r²SCAN gives Ca2ZrO4 (#55) (evaluated at temperature T = 300 K) a lattice contribution to the thermal conductivity of 8.9 W m-1 K-1, a monoisotopic lattice thermal conductivity of 9.0 W m-1 K-1, a lattice thermal conductivity κL for 100 nm grains of 6.2 W m-1 K-1, a thermal diffusivity α (lattice only) of 3.5 mm²/s, a heat capacity at constant volume (Cv) of 2.51 MJ/(m³ K) and an anharmonic phonon linewidth as a percentage of phonon frequency (weighted by heat capacity) of 2.0.

r²SCAN+U gives Mg14NiCoO16 (#47) (evaluated at temperature T = 600 K) a lattice thermal conductivity along the a axis of 16 W m-1 K-1, a phonon thermal conductivity along b of 17 W m-1 K-1 and a lattice thermal conductivity along the c axis of 14 W m-1 K-1.

r²SCAN gives scheelite-type calcium selenate (evaluated at temperature T = 300 K) a lattice thermal conductivity along the a axis of 4.6 W m-1 K-1, a phonon thermal conductivity along b of 4.6 W m-1 K-1 and a lattice thermal conductivity along the c axis of 3.4 W m-1 K-1.

r²SCAN+U gives ordered inverse spinel Mg2MnO4 (evaluated at temperature T = 600 K) a lattice thermal conductivity along the a axis of 11 W m-1 K-1, a phonon thermal conductivity along b of 11 W m-1 K-1 and a lattice thermal conductivity along the c axis of 12 W m-1 K-1.

r²SCAN predicts that Ba2Pt3O8 (R-3m) (at 600 K) has a lattice thermal conductivity along the a axis of 6.8 W m-1 K-1, a phonon thermal conductivity along b of 6.8 W m-1 K-1 and a lattice thermal conductivity along the c axis of 3.9 W m-1 K-1.

r²SCAN gives Tb3NS3 (#62) (evaluated at temperature T = 300 K) a lattice contribution to the thermal conductivity of 2.6 W m-1 K-1, a monoisotopic lattice thermal conductivity of 2.6 W m-1 K-1, a lattice thermal conductivity κL for 100 nm grains of 1.9 W m-1 K-1, a thermal diffusivity α (lattice only) of 1.5 mm²/s, a heat capacity at constant volume (Cv) of 1.74 MJ/(m³ K) and an anharmonic phonon linewidth as a percentage of phonon frequency (weighted by heat capacity) of 1.8.

r²SCAN+rVV10 predicts that Ga2S3 (gallium sesquisulfide) (#36) (evaluated at temperature T = 600 K) has a lattice contribution to the thermal conductivity of 1.5 W m-1 K-1, a monoisotopic lattice thermal conductivity of 1.5 W m-1 K-1, a lattice thermal conductivity κL for 100 nm grains of 1.2 W m-1 K-1, a thermal diffusivity α (lattice only) of 0.76 mm²/s, a heat capacity at constant volume (Cv) of 2.01 MJ/(m³ K) and an anharmonic phonon linewidth as a percentage of phonon frequency (weighted by heat capacity) of 7.5.

r²SCAN gives ZrNF (zirconium nitride fluoride) (#14) (evaluated at temperature T = 600 K) a lattice thermal conductivity along the a axis of 2.4 W m-1 K-1, a phonon thermal conductivity along b of 4.3 W m-1 K-1 and a lattice thermal conductivity along the c axis of 5.3 W m-1 K-1.

r²SCAN predicts that CaGe2O5 (P-1) (at 300 K) has a lattice contribution to the thermal conductivity of 7.5 W m-1 K-1, a monoisotopic lattice thermal conductivity of 7.6 W m-1 K-1, a lattice thermal conductivity κL for 100 nm grains of 5.3 W m-1 K-1, a thermal diffusivity α (lattice only) of 2.8 mm²/s, a heat capacity at constant volume (Cv) of 2.65 MJ/(m³ K) and an anharmonic phonon linewidth as a percentage of phonon frequency (weighted by heat capacity) of 1.7.

r²SCAN+U gives SrCrAsO6 (P312) (at 600 K) a lattice contribution to the thermal conductivity of 2.6 W m-1 K-1, a monoisotopic lattice thermal conductivity of 2.6 W m-1 K-1, a lattice thermal conductivity κL for 100 nm grains of 2.3 W m-1 K-1, a thermal diffusivity α (lattice only) of 0.87 mm²/s, a heat capacity at constant volume (Cv) of 3.01 MJ/(m³ K) and an anharmonic phonon linewidth as a percentage of phonon frequency (weighted by heat capacity) of 6.5.

r²SCAN+rVV10 predicts that WSeS (P-6m2) (at 600 K) has a lattice thermal conductivity along the a axis of 52 W m-1 K-1, a phonon thermal conductivity along b of 52 W m-1 K-1 and a lattice thermal conductivity along the c axis of 0.64 W m-1 K-1.

r²SCAN+rVV10 gives Mn2TiTe6 (#12) (evaluated at temperature T = 300 K) (remark: metallic, and in good metals electrons carry most of the heat; the lattice part leaves out scattering by electrons, so may be too high) a lattice thermal conductivity along the a axis of 1.8 W m-1 K-1, a phonon thermal conductivity along b of 4.9 W m-1 K-1 and a lattice thermal conductivity along the c axis of 1.4 W m-1 K-1.